Zr2PtCo3Si2Ge2 (Pmm2) (1 + 1 superlattice) was studied in MACE-MPA-0 (machine-learned potential), where its shear modulus (Hill average) equals 58.02 GPa, its Young's modulus (Hill average) equals 157.0 GPa, its highest zone-centre vibration of the computed cell equals 422.8 cm⁻¹, its Poisson's ratio (Hill average) equals 0.353, its longitudinal speed of sound in a polycrystal equals 5.493 km/s and its transverse speed of sound in a polycrystal equals 2.617 km/s. Within PET-MAD-S 1.6 (machine-learned potential), Zr2TaBi (P4/mmm) is found to have a shear modulus (Hill average) of 46.76 GPa, a Young's modulus (Hill average) of 122.0 GPa, an elastic constant C11 of 172.2 GPa, an elastic constant C12 of 83.78 GPa, an elastic constant C13 of 73.67 GPa and an elastic constant C33 of 140.2 GPa. Within PBEsol, SnGeS4 (P2221) (2 + 2 superlattice) is found to have a shear modulus (Hill average) of 10.76 GPa, a Young's modulus (Hill average) of 26.76 GPa, a Poisson's ratio (Hill average) of 0.244, a longitudinal speed of sound in a polycrystal of 3.021 km/s, a transverse speed of sound in a polycrystal of 1.758 km/s and an elastic Debye temperature of 197.5 K. Within PET-OMAD-S (machine-learned potential), orthorhombic Nb5V5Pd2 (Pmma) (m/n superlattice, m = 2, n = 2) is found to have a shear modulus (Hill average) of 44.30 GPa, a Young's modulus (Hill average) of 122.4 GPa, a Poisson's ratio (Hill average) of 0.381, a longitudinal speed of sound in a polycrystal of 5.222 km/s, a transverse speed of sound in a polycrystal of 2.288 km/s and an elastic Debye temperature of 310.2 K. Within MACE-MPA-0 (machine-learned potential), tetragonal MgCoPtIn (P4/mmm) (m/n superlattice, m = 1, n = 1) is found to have a shear modulus (Hill average) of 37.37 GPa, a Young's modulus (Hill average) of 101.3 GPa, an elastic constant C11 of 196.7 GPa, an elastic constant C12 of 50.39 GPa, an elastic constant C13 of 112.7 GPa and an elastic constant C33 of 118.5 GPa. Within PET-MAD-S 1.6 (machine-learned potential), tetragonal Mo2Ag2CuAl3 (P4mm) is found to have a shear modulus (Hill average) of 48.33 GPa, a Young's modulus (Hill average) of 130.9 GPa, an elastic constant C11 of 197.5 GPa, an elastic constant C12 of 147.3 GPa, an elastic constant C13 of 109.4 GPa and an elastic constant C33 of 221.4 GPa. Within HSE06, hexagonal FrZnAs (P-6m2) is found to have a shear modulus (Hill average) of 20.36 GPa, a Young's modulus (Hill average) of 50.08 GPa, an elastic constant C11 of 80.91 GPa, an elastic constant C12 of 23.84 GPa, an elastic constant C13 of 7.13 GPa and an elastic constant C33 of 51.72 GPa. Within PET-OMat-S (machine-learned potential), HfZrCdC (C2/m) (2 + 2 superlattice) is found to have a shear modulus (Hill average) of 70.99 GPa, a Young's modulus (Hill average) of 175.9 GPa, a Poisson's ratio (Hill average) of 0.239, a longitudinal speed of sound in a polycrystal of 4.704 km/s, a transverse speed of sound in a polycrystal of 2.754 km/s and an elastic Debye temperature of 350.3 K.